Computed values

Compound	Space group	Case	Functional	Remark	Result
silicon	-	(C_i–Al_Si) defect complex, μ_tot(q = +1) = 0 μB, μ_tot(q = 0) = 1 μB, q = +1 in a metastable atomic configuration	HSE06	the same atoms are lower as another defect; one charge would lose its carrier to a band; such values missed their lab check	0 K emission peak width (FWHM) for capture of a CBM electron by the +1 charge state 0.11 eV
HZO	Pc	N_O defect, O site, 2 Hf + 1 Zr neighbours at a mean 2.11 Å, net moment 1 μB at charge 0 and 0 μB at charge -1, metastable form at charge -1	DD-r²SCAN	one charge is never the lowest (negative U); the host also self-traps holes; such values missed their lab check	full width at half maximum of the emission band at 0 K for hole capture at charge -1 0.55 eV
CuAu-type GaInAs2	-	Cu_Ga defect, spin state with total moment 1 μB for defect charge -1 and 0 μB for defect charge -2	HSE06	such values missed their lab check	full width at half maximum of the emission band at 0 K for hole capture at charge -2 0.09 eV
cubic Y2O3	Ia-3	Fe on Y's site, on the Y site with 6 O neighbours at a mean 2.28 Å, net spin 5 μB at charge 0 and 4 μB at charge -1	HISS	such values missed their lab check	0 K emission peak width (FWHM) for capture of a CBM electron by the 0 charge state 0.64 eV